dissociation of adsorbed SiH3Cl into adsorbed SiH2Cl and adsorbed H on Ni-terminated δ-Ni2Si(100), axes ordered b < a < c, at a PF3 precoverage of 2.9 nm⁻², surface cell area 1.05 nm² by harmonic transition-state theory on RPBE//rev-vdW-DF2 → log10 of the probability of reaction per impinging gas molecule at 300 °C, provided the layer does not block it 0.0
dissociation of adsorbed H2O2 into 2 adsorbed OH on Rh(111) with 3.0 preadsorbed CH2CHCH2 per nm², surface cell area 1.01 nm² by harmonic transition-state theory on r2SCAN+rVV10//rev-vdW-DF2 (remark: the same calculation in rev-vdW-DF2 missed its lab check on clean surfaces' barriers; any barrier to entering the layer is left out; the slab's lower magnetic state isn't used) → log10 of the probability of reaction per impinging gas molecule at 300 °C, provided the layer does not block it 0.0
the reaction Ni(iPr-amd)2* → Ni(CH3CH(CH3)NC(CH3)NC(CH3)CH3)(iPr-amd)* + H* on Al/Ni-terminated NiAl(110) precovered with 0.6 iPr-amd per nm², 1.64 nm² cell, iPr-amd: N,N'-diisopropylacetamidinate by harmonic transition-state theory on rev-vdW-DF2 (remark: this method missed its lab check on clean surfaces' barriers; any barrier to entering the layer is left out; may be too fast, as any rise to the separated fragments isn't counted) → log10 of the probability of reaction per impinging gas molecule at 300 °C, provided the layer does not block it -5.1
surface reaction SiH3CH3(a) → CH3(a) + SiH3(a) on Si-terminated NbSi2(10-12) with F preadsorbed at 16.3 atoms nm⁻², surface cell area 1.53 nm² by harmonic transition-state theory on RPBE//rev-vdW-DF2 (remark: the layer has a lower arrangement that the search missed; the surface itself rearranges; the layer rearranges into a higher form than its reference, and a lower one may exist; may include a further rebuilding of the surface; a lower path, on which other bonds change too, may exist) → log10 of the probability of reaction per impinging gas molecule at 300 °C, provided the layer does not block it -50.3
surface reaction H2O_ad → OH_ad + H_ad on Si-terminated WSi2(112) (tetragonal phase) in the presence of 14.5 coadsorbed O per nm², surface cell area 1.24 nm² by harmonic transition-state theory on r2SCAN+rVV10//rev-vdW-DF2 (remark: the same calculation in rev-vdW-DF2 missed its lab check on clean surfaces' barriers; the layer has a lower arrangement that the search missed; the surface itself rearranges; the layer rearranges into a higher form than its reference, and a lower one may exist; may include a further rebuilding of the surface; any barrier to entering the layer is left out; only an estimate, as no saddle converged) → log10 of the probability of reaction per impinging gas molecule at 300 °C, provided the layer does not block it -1.8
reaction Cu(Me-amd)* → Cu* + Me-amd* on Al-terminated θ-CuAl2(001) precovered with 6.2 C2H5 per nm², 1.46 nm² cell, Me-amd: N,N'-dimethylacetamidinate by harmonic transition-state theory on optB88-vdW//rev-vdW-DF2 (remark: the same calculation in rev-vdW-DF2 missed its lab check on clean surfaces' barriers; the layer has a lower arrangement that the search missed; the barrier may be far too high, as the path may not begin at the reactant's lowest pose; the saddle has no imaginary mode on a rigid slab; the surface itself rearranges; may be too fast, as any rise to the separated fragments isn't counted) → log10 of the probability of reaction per impinging gas molecule at 300 °C, provided the layer does not block it 0.0
the reaction CH3CH(CH3)OH* → CH3C(CH3)OH* + H* on Ir(111) precovered with 1.9 (Cp) per nm², 1.61 nm² cell by harmonic transition-state theory on r2SCAN+rVV10//rev-vdW-DF2 (remark: the same calculation in rev-vdW-DF2 missed its lab check on clean surfaces' barriers; the layer has a lower arrangement that the search missed; any barrier to entering the layer is left out; may be too fast, as any rise to the separated fragments isn't counted) → log10 of the probability of reaction per impinging gas molecule at 300 °C, provided the layer does not block it -2.3
surface reaction SiH3N(CH3)2_ad → SiH2N(CH3)2_ad + H_ad on Si-terminated Mo3Si(110) in the presence of 16.3 coadsorbed O per nm², surface cell area 1.35 nm² by harmonic transition-state theory on RPBE//rev-vdW-DF2 (remark: the surface itself rearranges; counts from the reactant's rearranged layer; the top may be too high, as its layer is in a higher form than the reactant's; the search may have missed a lower arrangement of the layer; may include a further rebuilding of the surface; any barrier to entering the layer is left out; may be too fast, as any rise to the separated fragments isn't counted) → log10 of the probability of reaction per impinging gas molecule at 300 °C, provided the layer does not block it -10.2